Simulation summary

| Crystal | Space group | Case | Method | Result |
|---|---|---|---|---|
| (010) CaLa₂Ni₄Ga₂ surface | C2/m, no. 12 | 8.3-Å-thick slab | BEEF-vdW | electronic DOS in a window of about ±0.2 eV centered on the Fermi energy 0.865 states/eV per atom |
| Ti₂NbIn | Fm-3m, no. 225 | - | vdW-DF-cx | electronic DOS in a window of about ±0.2 eV centered on the Fermi energy 0.902 states/eV per atom; Fermi-surface average of vF 3.489 10⁵ m/s |